Simulation summary

| crystal | theory | remark | result |
|---|---|---|---|
| Al(EtCp) adsorbed on Al-terminated NiAl(100) | rev-vdW-DF2 | an adsorbate's ring lies on the surface, and has nearly left its metal | change in zero-point vibrational energy (ZPVE) upon adsorption -0.08 eV; work function change upon adsorption at one adsorbate per 1.0 nm² -0.08 eV; highest harmonic vibrational frequency of the adsorbate 2998 cm⁻¹ |
| SiH<sub>3</sub>Br on the Si/Ti-terminated C54 TiSi<sub>2</sub>(131) surface (a < b < c setting) | rev-vdW-DF2 | some starts fell apart, so it may be short-lived | change in zero-point vibrational energy (ZPVE) upon adsorption -0.01 eV; net adsorbate charge (Bader partitioning of the electron density) -0.78 e; work function change upon adsorption at one adsorbate per 1.11 nm² 0.30 eV; highest harmonic vibrational frequency of the adsorbate 2133 cm⁻¹ |
| Al(C<sub>2</sub>H<sub>5</sub>)<sub>2</sub>Br adsorbate on D0₂₃-type ZrAl<sub>3</sub>(110), Al termination | rev-vdW-DF2 | some starts fell apart, so it may be short-lived | change in zero-point vibrational energy (ZPVE) upon adsorption -0.01 eV; net adsorbate charge (Bader partitioning of the electron density) -1.15 e; work function change upon adsorption at one adsorbate per 1.47 nm² 0.02 eV; highest harmonic vibrational frequency of the adsorbate 2983 cm⁻¹ |
| CH3C(O)CHCCH2 adsorbed on Al/Cu-terminated η2-CuAl(001) (axes b < c < a) | rev-vdW-DF2 | - | change in zero-point vibrational energy (ZPVE) upon adsorption 0.06 eV; net adsorbate charge (Bader partitioning of the electron density) -1.61 e; work function change upon adsorption at one adsorbate per 1.23 nm² -0.15 eV; highest harmonic vibrational frequency of the adsorbate 3060 cm⁻¹ |
| Hf(N(CH3)2)4 adsorbed on Si-terminated HfSi(210) (axes b < c < a) | rev-vdW-DF2 | - | change in zero-point vibrational energy (ZPVE) upon adsorption 0.12 eV; net adsorbate charge (Bader partitioning of the electron density) -0.41 e; work function change upon adsorption at one adsorbate per 2.14 nm² -0.73 eV; highest harmonic vibrational frequency of the adsorbate 3058 cm⁻¹ |
| CH<sub>3</sub>F adsorbed on the Si/Ti termination of Ti<sub>5</sub>Si<sub>3</sub>(0001) | rev-vdW-DF2 | the program warned about an electronic state | change in zero-point vibrational energy (ZPVE) upon adsorption 0.04 eV; net adsorbate charge (Bader partitioning of the electron density) -0.04 e; work function change upon adsorption at one adsorbate per 1.44 nm² -0.54 eV; highest harmonic vibrational frequency of the adsorbate 3083 cm⁻¹ |
| F* on Rh(100) | rev-vdW-DF2 | - | change in zero-point vibrational energy (ZPVE) upon adsorption 0.04 eV; net adsorbate charge (Bader partitioning of the electron density) -0.61 e; work function change upon adsorption at one adsorbate per 1.16 nm² 0.18 eV; highest harmonic vibrational frequency of the adsorbate 357 cm⁻¹ |
| IrF3 adsorbed on Ir(100) | rev-vdW-DF2 | - | change in zero-point vibrational energy (ZPVE) upon adsorption 0.03 eV; net adsorbate charge (Bader partitioning of the electron density) -0.68 e; work function change upon adsorption at one adsorbate per 1.19 nm² 0.51 eV; highest harmonic vibrational frequency of the adsorbate 612 cm⁻¹ |